DFT results

* Ru(0001)-(2×2) with 0.25 ML of O in hcp sites, surface O atom (bonded to 3 Ru, and to Pt of the adsorbate; 0.1 Å above the adsorbate-free surface's top heavy atom) beside intact adsorbed Pt(MeCp)Me3, coverage 0.99 per nm²: r2SCAN+rVV10 (remark: partly dissociated, with a bond stretched by over 18%) length of the shortest oxygen–ruthenium bond 2.03 angstrom, largest bond length d(O–Ru) 2.09 angstrom, surface–adsorbate O–Pt bond length 2.27 angstrom
* amorphous Ga-Zn oxide (Ga:Zn = 5:1), O atom (neighbours Ga at 1.85 Å (which has 5 O), Ga at 1.86 Å (5 O), Zn at 1.99 Å (4 O); 2.82 Å from the defect) at an O vacancy (charge +1; the missing O was bonded to 2 Ga and 2 Zn; nearest metals Ga at 1.8 Å, Zn at 2.0 Å, Zn at 2.2 Å, Ga at 2.3 Å and Ga at 3.2 Å): HSE06 on r2SCAN geometries (remark: a learned potential made the glass; this form is never the stable one in HSE06) integrated s spin density within the atom's PAW sphere 0.011 electrons, p contribution to the atom's net spin in its projector augmented-wave (PAW) sphere 0.068 electrons
* excess Pb atom in non-crystalline Al₂O₃, charge +3, Fermi level at mid-gap, mean over cells' lowest sites: HSE06 on r2SCAN geometries (remark: not checked against measurements; a learned potential made the glass; charge or spin leaves the guest in some cells; the glass settled further in some cells) E_sol (ref. free Pb atom) 1.32 eV
* gas-phase H-loss channel [GaH₂(NH₃)]⁺ → [GaH(NH₃)]⁺ + H: ωB97M-V//ωB97X-D3(BJ) (remark: not checked against measurements) dissociation energy D_0 3.38 eV
* CCHCHCCCHO* → CCHCHCCCO* + H* on Mo(111): RPBE//rev-vdW-DF2 (remark: not checked against measurements) surface reaction energy ΔE, each adsorbate in its own cell -0.32 eV
* amorphous-phase InGaZnO₄, Ga atom (neighbours O at 1.86, 1.88, 1.95, 2.01 and 2.02 Å; nearest metal Zn at 2.79 Å; 2.38 Å from the defect) at an O vacancy (charge +2; the missing O was bonded to 1 In, 2 Ga and 1 Zn; nearest metals In at 2.3 Å, Zn at 2.3 Å, Ga at 2.4 Å, Ga at 2.7 Å and Ga at 2.9 Å): DFT-r2SCAN (remark: such values missed their lab check; a learned potential made the glass; includes a lasting rearrangement of the glass) ⁷¹Ga quadrupolar coupling constant C_Q 13.0 MHz, asymmetry parameter η of the electric field gradient tensor 0.75
* cyclo[C(CHCH)CHCHCHCH]* → cyclo[C(CHCH)CCHCHCH]* + H* on Ir(211): rev-vdW-DF2 C–H distance in the transition state, breaking bond 1.47 angstrom, modulus of the imaginary harmonic frequency of the transition structure on a rigid slab 793 cm^-1, Q_ads^TS (Bader, net) -0.50 e, zero-point energy correction to the forward activation energy -0.18 eV
* OH-terminated amorphous Al₂O₃ (7.2 OH nm⁻²), surface O atom (bonded to 3 Al; accepting an H bond from O; 2.9 Å below the adsorbate-free surface's top heavy atom) beside intact adsorbed WF6, coverage 0.90 per nm²: r2SCAN ΔSCF on r2SCAN+rVV10 geometries (remark: its lab check passed, but had no case like this; one small patch, and a learned potential made the glass; the surface is metastable, as it has a lower form; a bond of the surface opens) O 1s binding energy (referenced to the vacuum level of the adsorbate-free surface, calibrated to one measured line) 536.00 eV, oxygen 1s core-electron binding energy shift (ΔCEBE) from the same level in the substrate -0.03 eV, initial-state component of the O 1s binding energy shift with respect to the substrate line -0.15 eV, ΔBE_final(O 1s) vs. substrate peak 0.12 eV
* TiF₄ adsorbed on the Ti-precovered Si-terminated C54-TiSi₂(111) surface (17.6 Ti/nm²), 1.36 nm² cell: RPBE//rev-vdW-DF2 (remark: the same calculation in rev-vdW-DF2 missed its lab check on clean surfaces; the program warned about an electronic state; it binds differently on the clean surface) E_ads − E_ads(clean surface), positive if weaker -3.36 eV
* nitrogen–silver neutral-atom pair in isolation, lowest electronic state found: scalar-relativistic r2SCAN gap from the lowest to the next electron configuration found with the atoms 0.15 Å apart 0.63 eV, gap from the lowest to the next electron configuration found with the atoms 0.25 Å apart 0.58 eV, gap from the lowest to the next electron configuration found with the atoms 0.3 Å apart 0.08 eV, gap from the lowest to the next electron configuration found with the atoms 0.35 Å apart 0.55 eV, gap from the lowest to the next electron configuration found with the atoms 0.4 Å apart 0.76 eV, gap from the lowest to the next electron configuration found with the atoms 0.45 Å apart 0.48 eV
* Al-terminated θ-CuAl2(110) / L12 Al3Sc(111) junction, listed from the bottom up, matched at 4:3 surface cells, strained by up to 2.1%, close-packed rows parallel: DFT-r2SCAN (remark: an idealized interface) interlayer spacing (between the lower CuAl2 and the upper Al3Sc) 2.12 Å, shortest Al-Al distance (between the lower CuAl2 and the upper Al3Sc) 2.62 Å, minimum Al–Sc separation between the underlying CuAl₂ and the overlying Al₃Sc 2.78 angstrom, minimum Cu–Al separation between the underlying CuAl₂ and the overlying Al₃Sc 2.66 angstrom, minimum Cu–Sc separation between the underlying CuAl₂ and the overlying Al₃Sc 2.87 angstrom
* amorphous oxide with a metal composition of In:Ga:Zn = 2:1:2, O atom (neighbours Zn at 1.90 Å (which has 4 O), In at 2.13 Å (6 O), In at 2.15 Å (5 O); 3.86 Å from the defect) at an O vacancy holding one H (charge -1; as H on metal; the missing O was bonded to 3 In and 1 Ga; nearest metals Ga at 1.6 Å, In at 2.2 Å, In at 2.4 Å, In at 2.5 Å and Ga at 3.4 Å): LAK ΔSCF on r2SCAN geometries (remark: not checked against measurements; a learned potential made the glass; it may ionize in a larger cell; metals trap two of the electrons, and in HSE06 such forms are almost never as stable as charge +1; includes a lasting rearrangement of the glass; without the cell's charged background, about 0.2 eV higher per unit of positive charge) O 1s core-level binding energy shift relative to the O average in the defect-free film -0.69 eV
* methylated amorphous SiO2 (a model of SiOCH), with 2.8 Si-CH3 and 1.4 OH per nm², reaction [C2H3O2]* + CoCp2 → C5H5* + [C2H3O2]Co(C5H5) (CoCp2 = bis(cyclopentadienyl)cobalt) at a full inhibitor layer of acetic acid (bound by AcOH + OH* → C2H3O2* + H2O; 0.7 per nm²), 1.45 nm² cell: r2SCAN+rVV10 (remark: not checked against measurements; one patch of a glass that a learned potential made; the slab may have a lower form) energy of the separated products relative to the separated reactants 1.46 eV
* amorphous oxide with a metal composition of In:Ga:Zn = 1:2:1, O atom (bonded to 2 Ga and 1 Zn; 3.35 Å from the defect) at interstitial H (charge -1; as a hydroxyl; nearest metals Ga at 2.3 Å, Zn at 2.3 Å, In at 2.6 Å, Ga at 2.8 Å and Ga at 3.0 Å): DFT-r2SCAN (remark: such values missed their lab check; a learned potential made the glass; it may ionize in a larger cell; metals trap two of the electrons, and in HSE06 such forms are almost never as stable as charge +1) NQCC C_Q for ¹⁷O 4.22 MHz, asymmetry parameter η of the electric field gradient tensor 0.09
* monoclinic Hf₀.₅Zr₀.₅O₂ (P21/c) alloyed with Si at 9.38% of the metal sites, stress-free, one quasi-random Zr15Hf14Si3O64 cell: r2SCAN+rVV10 (remark: the monoclinic phase is strongly distorted) ECN(Si) 4.3, mean bond length of silicon atoms 1.702 angstrom, ECN(Hf) 6.5, mean bond length of hafnium atoms 2.119 angstrom, ECN(Zr) 6.2, mean bond length of zirconium atoms 2.116 angstrom
* amorphous Si3N4 with 4.3 NH2 and 4.3 NH per nm², reaction NH2* + BuCCH → C6H9* + NH3 (BuCCH = 1-hexyne), 1.16 nm² cell: optB88-vdW//r2SCAN+rVV10 (remark: r2SCAN+rVV10 missed its lab check on barriers; its edge-sharing tetrahedra may be unusually reactive; one patch of a glass that a learned potential made; the slab has a lower form) surface reaction barrier starting from the adsorbed state 1.90 eV, transition-state energy relative to the separated reactants 1.03 eV
* Ti(NH₃)F₄*-to-Ti(NH₂)(HF)F₃* step over the N/Ti-terminated TiN(100) facet: optB88-vdW//rev-vdW-DF2 (remark: this method puts whole depositions too far uphill) surface reaction energy ΔE, each adsorbate in its own cell 1.35 eV
* Al(C2H5)2Cl adsorbed on Al/Ir-terminated IrAl(110): r2SCAN+rVV10//rev-vdW-DF2 (remark: the same calculation in rev-vdW-DF2 missed its lab check on binding energies) harmonic ΔG_ads at 200 °C, 10 Pa -0.92 eV, harmonic ΔG_ads at 300 °C, 10 Pa -0.62 eV, harmonic ΔG_ads at 400 °C, 10 Pa -0.32 eV
* AlCl3 adsorbed on bare W(110), coverage 0.88 per nm², intact: r2SCAN+rVV10 (remark: this method missed its lab check; counts from the monomer, though the vapour can be largely dimers; at best metastable, as a reacted form is lower in r2SCAN+rVV10) energy of adsorption, negative when adsorption is favorable -2.71 eV
* second saddle point along the reaction coordinate for Sn–O cleavage by HF₂⁻ in water (SnO₂ modeled as a Sn(OH)₃-OSn(OH)₃ cluster), no further explicit waters, etchant at 1 mol/L, a path on which the metal first binds the new group; at this point: Sn-O breaks and H transfer: B3LYP-D4/C-PCM interatomic distance r(Sn-O) for the bond to the departing group 3.157 angstrom, absolute value of the imaginary frequency 79 cm^-1
* TiO₂ in the anatase structure with Ti-site substitution of 1 Hf per 8 f.u., (001) film at +2% biaxial strain, space group P2: r2SCAN+rVV10 (remark: not checked against measurements) avg. bond distance for Ti 1.959 angstrom, minimum Ti bond distance d_min 1.878 angstrom, effective co-ordination number of titanium 5.9, maximum displacement d_max of Ti from its ideal site 0.13 angstrom, avg. bond distance for Hf 2.061 angstrom, minimum Hf bond distance d_min 2.046 angstrom
* capture of a free electron by vapor-phase GeF₄(NH₃) with dissociation to GeF₄⁻ + NH₃: B2GP-PLYP-D3(BJ)//ωB97X-D3(BJ) (remark: not checked against measurements) thermochemical onset at 0 K -0.67 eV
* phosphorus-doped oxide (PSG) with 1 P per 8 Si (Si₃₂P₄O₇₄ cell), reaction Si-O + H2O → Si-OH + H-O of one molecule with one Si-O bond, at the bond with the lowest transition state found: PBE0-D3(BJ) on r2SCAN+rVV10 geometries (remark: barely checked against measurements; the glass is a bond-switching model; probably about 0.2 eV too low, to judge by coupled cluster on molecules) energy barrier relative to the most stable pre-reaction complex at the bond 0.89 eV
* h-BN [P63/mmc], interstitial Li: DD-RSH-CAM (remark: a lower state may be missing; a further charge may be stable; this method missed its lab check) q_max (stable charge states) 1 e, lowest value of q among the stable charge states 0.00 e
* SrPtIn [Pnma], axes b < a < c: DFT-r2SCAN unit-cell edge length a 7.619 angstrom, b 4.542 angstrom, lattice parameter c 8.499 angstrom
* the gas-phase ligand exchange Pt(CH2CHCH2)2 + Al(CH3)3 → Pt(CH2CHCH2)(CH3) + Al(CH2CHCH2)(CH3)2: transition-state theory with Eckart tunneling on ωB97M-V//ωB97X-D3(BJ) (remark: not checked against measurements; in ωB97M-V at 300 °C it's limited by the products' separation, so only an upper bound) common logarithm of the high-pressure limiting rate coefficient in cm³ molecule⁻¹ s⁻¹ at 100 °C -24.3, common logarithm of the high-pressure limiting rate coefficient in cm³ molecule⁻¹ s⁻¹ at 200 °C -20.7, common logarithm of the high-pressure limiting rate coefficient in cm³ molecule⁻¹ s⁻¹ at 300 °C -18.5, common logarithm of the high-pressure limiting rate coefficient in cm³ molecule⁻¹ s⁻¹ at 400 °C -17.7
* second transition state (TS2) in the mechanism by which HBr cleaves the Ga–P bond of Ga(OH)₂(H₂O)-PH₂ (a cluster representing GaP) in water, 3 further explicit waters, etchant at 1 mol/L, its parts already together, a path on which the metal first binds the new group; at this point: 3 H transfers: B3LYP-D4/C-PCM interatomic distance r(Ga-P) for the bond to the departing group 2.370 angstrom, absolute value of the imaginary frequency 1113 cm^-1
* ionizing collision of an electron with a free TaF₅(CO) molecule producing TaF₄(CO) + F⁺ + 2e: ωB97M-V//ωB97X-D3(BJ) (remark: not checked against measurements) thermochemical onset at 0 K 23.41 eV
* amorphous Al2O3 on SnO(001), mean line of the regular Al atoms inside the amorphous Al2O3 in a stack: PBEsol on HSE06+D3(BJ) geometries (remark: one small model of the interface; the frozen core made Al's shifts 12% off in test molecules) RMS deviation of per-atom initial-state Al 2p shifts from their mean 0.32 eV
* amorphous AlN, reaction Al-N + H2 → Al-H + H-N of one molecule with one Al-N bond, at one 1.9 Å bond picked as typical, with the attacked Al bonded to 4 N, and the leaving N to 4 Al at angles of 112°, 116° and 121° to the bond: r2SCAN+rVV10 (remark: barely checked against measurements; a learned potential made the glass; probably about 0.2 eV too low, to judge by coupled cluster on molecules; the search is unsure in glasses with a metal; the attacked bond doesn't fully break) saddle-point energy (isolated molecule + pristine glass taken as zero) 2.36 eV, energy barrier relative to the most stable pre-reaction complex at the bond 1.18 eV
* unpassivated silicon (100) in the p(2×2) tilted-dimer structure, C atom (bonded to F and 2 C, and to Si of the surface; one of 2 alike) of intact adsorbed hexafluorobutadiene, coverage 0.85 per nm²: r2SCAN ΔSCF on r2SCAN+rVV10 geometries (remark: its lab check passed, but had no case like this) C 1s binding energy (referenced to the vacuum level of the adsorbate-free surface, calibrated to one measured line) 291.14 eV
* Ge-substituted perovskite BaTiO₃ (1 Ge on Ti sites per 8 formula units), stress-free, space group R3m, pseudocubic axes a ≤ b ≤ c: r2SCAN+rVV10 (remark: this method missed its lab check; the cell is polar, so this may be a frozen ferroelectric's response) soft-mode wavenumber along a 181 cm^-1, soft TO mode frequency for E ∥ b 181 cm^-1, soft phonon frequency for polarization along c 181 cm^-1, soft-mode fraction of the ionic dielectric constant along a 0.17, Δε_soft/ε_ion along b 0.17, fraction of the c-axis ionic permittivity due to the soft mode 0.17